Simulation summary

1. decomposition of adsorbed SiCl4 to adsorbed SiCl3 and adsorbed Cl on silicon-terminated NiSi2(111) with 13.0 preadsorbed silicon atoms per square nanometer, 1.15 nm² cell: harmonic transition-state theory on RPBE//rev-vdW-DF2 (remark: the surface itself rearranges; the saddle is mainly another motion than the bond's breaking) log10 of the backward rate constant in site⁻¹ s⁻¹ at 300 °C and unit coverages -3.9
2. bare (100)-oriented ZrN surface, ordered monolayer of the carboxylic acid C5H10O2 (R-COOH → RCOO* + ½ H2, R = butyl), 3.82 molecules per nm², 2 per cell: optB88-vdW on rev-vdW-DF2 geometries (remark: not checked against measurements) ΔE_rxn per molecule (vs uncoated surface + gas, negative if favourable) -3.52 eV
3. beta-Si3N4 [P63/m], Ir on Si's site, charge -2, spin 1/2, about C1 symmetry, nucleus: Si with 4 N at 1.64 to 1.76 Å, 3.12 Å from the atom with the most spin: r2SCAN on HSE06 geometries (remark: the ground state is unsure) net spin within the atom's Voronoi cell 0.010 electrons
4. uncovered In0.5Ga0.5As (110) crystal face, etch step *AsH + HF(g) → F (on 1 In) + *AsH-H (HF splitting its H-F bond; once the site has reacted with 1 HF), 1.46 nm² cell: r2SCAN+rVV10 (remark: the alloy is an ordered stand-in) outward supercell dipole with surface-bound products minus that of the starting surface -0.06 e Å
5. α-AlF3 [R-3c], Nb on Al's site: hybrid DFT (HSE06) E_ZPL (hole capture, initial charge 0) 5.95 eV, E_rel (h⁺ capture at q = 0) 1.42 eV, average phonon energy ⟨ħω⟩ for hole trapping at a defect of charge 0 83 meV, lower limit on the Huang–Rhys factor for hole capture by a center of charge 0 17.1, classical nonradiative hole-trapping barrier (defect charge 0 before capture) 3.59 eV, vertical emission energy for radiative hole capture by the 0 state 4.53 eV
6. antipolar ZrO2 (orthorhombic, Pbca, No. 61) with site occupancies of 6.25% La (cation) and 3.12% H (anion), stress-free, one quasi-random Zr30La2O62H2 cell: r2SCAN+rVV10 volume per cation 34.25 Å^3
7. silicon–oxygen bond rupture by OH⁻ together with N(CH3)4⁺ in water for the Si(CH3)2(OH)–OSiH3 cluster representing a low-k organosilicate, 3 further explicit waters, etchant at 1 mol/L, its parts already together, associative path: r2SCAN-D4/SMD//B3LYP-D4 (remark: this method missed its lab check) Gibbs free energy barrier at 25 °C (largest rise from the reactants or any preceding minimum) 64.4 kJ/mol, log10 of the per-bond transition state theory rate in s⁻¹ at 25 °C with 1 M preformed etchant complex 1.5
8. monoclinic HfO2 [P2_1/c], Ti atom occupying a Hf lattice site paired with a N interstitial defect, net spin 0 μB at charge +3 and 1 μB at charge +2, in a metastable form at charge +2: hybrid DFT (HSE06) (remark: it has rearranged away from the named sites; from an extrapolated curve; such barriers missed their lab check, and real ones can be far lower) classical electron capture barrier at charge +3 from the configuration coordinate diagram 0.53 eV